Calculated properties

Crystal  System  Method  Remark  Result
bare Al(111)  ordered monolayer of the alkyne C20H38 (R-C≡CH → RCC* + ½ H2, R = octadecyl), 3.63 molecules per nm², 1 per cell  rev-vdW-DF2  not checked against measurements; a thicker slab binds a little more weakly  energy change per molecule on reaction of the gas with the uncoated surface (negative if energy is released) -2.00 eV; grafting energy per unit area from the vapour onto the ungrafted surface (negative = favourable) -7.3 eV/nm²
bare wurtzite ZnO(10-10)  ordered monolayer of the carboxylic acid C5H10O2 (R-COOH → RCOO* + H*, R = butyl, H* on a surface anion), 4.47 molecules per nm², 3 per cell  optB88-vdW on rev-vdW-DF2 geometries  not checked against measurements  energy change per molecule on reaction of the gas with the uncoated surface (negative if energy is released) -2.47 eV